Simulation summary

Task: estimate the r2SCAN meta-GGA result for a (110) slab of lanthanum dititanate (C2/m) (5.8 Å thin film).
Answer: EA 2.12 eV